First-principles data

## tetragonal Pt1 Rh2 Ru1 (I-4m2)
r²SCAN results
formation energy: 0.0 eV per atom

## monoclinic Cl8 Tl1 V2 (C2/m)
r2SCAN+U+rVV10 results
formation energy: -1.2 eV per atom

## orthorhombic K1 La1 S4 U1 (Imma)
r2SCAN+rVV10 results
energy above hull: 121 meV/atom
cohesive energy: 5.31 eV/atom
density: 4.11 g/cm³
formation energy with spin-orbit coupling: -1.955 eV/atom

## hexagonal RbMgF3 (P63/mmc)
r²SCAN results
hole mass (in the ab plane): 8.4 m_e
hole mass (along c): 33 m_e

## triclinic F6 Pt1 Sc1 (P-1)
r²SCAN results
energy above hull: 81 meV/atom
cohesive energy: 4.61 eV/atom
density: 5.31 g/cm³
formation energy with spin-orbit coupling: -2.752 eV/atom

## monoclinic Rh1 Ru1 Sb6 (C2/m), 121Sb Mössbauer spectrum
r2SCAN+rVV10 results
mean isomer shift against InSb: -0.51 mm/s

## WCrIr6 (P-6m2)
r²SCAN results
states at the Fermi level per eV per atom of its element (W 5d): 0.37
states at the Fermi level per eV per atom of its element (Cr 3d): 0.97
states at the Fermi level per eV per atom of its element (Ir 5d): 0.53

## monoclinic Cr1 Mn1 Se4 V1 (Cm)
r²SCAN results
calculated whole band gap of the insulating spin: 1.32 eV